Computed values

DFT (PBEsol) predicts that L12 Pd3Fe (space group Pm-3m) has a volume of 14.0 Å^3/atom.